Task: estimate the PBEsol result for cadmium replacing gallium (site 3 of 3) in rhombohedral Ga<sub>3</sub>Al<sub>4</sub>P<sub>7</sub> (R3m) (substituted fraction x = 1/9).
Answer: substitution energy 1.54 eV

Q: What does r2SCAN give for rhombohedral Hg<sub>2</sub>Zn<sub>3</sub>S<sub>5</sub> (R3m)?
A: The hole mass (harmonic mean over directions) is 0.393 m_e.

Task: estimate the PBE result for aluminum replacing silicon (site 5 of 11) in trigonal PbSi<sub>11</sub> (P3m1) (substituted fraction x = 1/44) (remark: doubtful: it includes the strain energy of another functional's geometry).
Answer: substitution energy 0.22 eV

Q: What does PBE+U give for N substituting for O (next to 6 Mg) in Mg3ZnO4 (R-3m) (1 in 36)?
A: The calculated widest gap near the Fermi level is 2.365 eV and the calculated gap between filled and empty levels is 0.354 eV.

Task: estimate the PBEsol+D3 result for oxygen replacing carbon in orthorhombic Si<sub>2</sub>CGe (Pmm2) (substituted fraction x = 1/8) (remark: doubtful: it includes the strain energy of another functional's geometry).
Answer: substitution energy -3.46 eV

Task: estimate the r2SCAN result for monoclinic Pb<sub>2</sub>Ge<sub>2</sub>S<sub>3</sub>Te<sub>3</sub> (Cm).
Answer: calculated band gap 0.00 eV

Q: What does PBEsol give for triclinic SnGeSe<sub>3</sub>S (P1)?
A: The mean electron effective mass is 0.22 m_e.

Task: estimate the PBEsol result for a neutral oxygen monovacancy (site 1 of 4) in orthorhombic ZrGe<sub>3</sub>O<sub>8</sub> (Pmmm) (cell size N<sub>atoms</sub> = 36).
Answer: mean outward shift of the defect site's first shell of neighbours 0.050 Å and largest shift of a host atom 0.448 Å

Task: estimate the PBEsol result for a neutral Al vacancy in CuAu-ordered InAlAs2 (P-4m2) (under -2.4% of biaxial strain in the (001) plane, 32-atom cell, from the pure elements).
Answer: formation energy 3.55 eV

Q: What does LAK give for a neutral boron interstitial in rhombohedral BiAs (R3m) (As-rich limit, 32-atom supercell) (remark: doubtful: it includes the strain energy of another functional's geometry)?
A: The formation energy is 3.22 eV.

Q: What does HSEsol give for nickel replacing lithium in cubic LiSrTiH<sub>6</sub> (F-43m) (substituted fraction x = 1/4) (remark: doubtful)?
A: The calculated widest gap near the Fermi level is 1.653 eV, the net spin moment of the cell is 7 μB and the largest spin moment on one atom is 1.364 μB.

Q: What does r2SCAN give for NaNdS2 (R-3m)?
A: The net magnetic moment is 0.75 μB/atom.